Computed values

Formula; Symmetry; System; Method; Remark; Result; expt.
Mg6Ti2NbPb3; C2/m; -; MACE-MPA-0 (machine-learned potential); -; frequency of the lowest Γ-point optical mode (negative values denote imaginary frequencies) 58.27 cm^-1; -
AgIn2AsS2; I-4m2; -; r2SCAN+D3(BJ); -; theoretical band gap 0.23 eV; -
cubic barium zirconium oxide; -; -; r2SCAN; -; "a-axis lattice constant 4.205 Å; volumetric mass density 6.176 g/cm³; average nearest-neighbor distance 2.277 Å; shortest Zr–neighbor distance in the first coordination shell 2.103 Å; longest Zr bond length in the first coordination shell 2.103 Å"; a = 4.191 Å (cubic perovskite, 298 K, X-ray diffraction), density 6.24 g/cm³ (cubic perovskite)
NiCu; Amm2; on the lattice of RhCu; r2SCAN+rVV10; -; "density of states within about 0.2 eV of the Fermi energy 1.032 states/eV per atom; spin polarisation near the Fermi level -63.25 %; maximum site-projected spin moment 0.647 Bohr magnetons"; -
Mg4SSe2Te; R3m; -; PET-OMat-S (machine-learned potential); -; bulk modulus K 43 GPa; -
Mn2InGe; P4/mmm; -; r2SCAN; doubtful: it relaxed to a cell whose proportions differ from the given one's by over 8%; frequency of the lowest Γ-point optical mode (negative values denote imaginary frequencies) 76.14 cm^-1; -
ScZrAuZn; P4mm; -; PBEsol; -; formation energy from the elements -0.50 eV per atom; -
pyrite-type SiN2; -; +0.5% uniaxial strain along [110]; DD-RSH-CAM; -; theoretical band gap 7.53 eV; -
La4TeSe3Cl4; Fmm2; -; r2SCAN+D3(BJ); -; formation energy from the elements -2.42 eV per atom; -
InAl3P4; Amm2; -; GFN1-xTB (tight binding); -; V/N 22.7 Å^3/atom; -
AlPSSe3; P1; -; PBEsol; -; CBM effective mass 0.58 m₀; -
Sn2Si7C; R3m; -0.75% biaxial strain in the (0001) plane; LDA; -; theoretical band gap 0.00 eV; -
Cr2InB2; Cmmm; -; r2SCAN; -; longest In bond length in the first coordination shell 2.940 Å; -
HfRhPt; Imm2; -; HSE06; doubtful: it relaxed to a cell whose proportions differ from the given one's by over 8%; frequency of the lowest Γ-point optical mode (negative values denote imaginary frequencies) 82.42 cm^-1; -
SrMoF6; P312; -0.8% biaxial strain in the (11-20) plane; HSE06; -; lattice strain perpendicular to the (11-20) planes 1.297 %; -
IrCuZnGa; I-4m2; -; LDA; -; formation energy from the elements -0.24 eV per atom; -